Computed values

[r²SCAN+rVV10] K2 Np1 S4 U1 (space group P2/m): atomic volume = 26.9 Å3/atom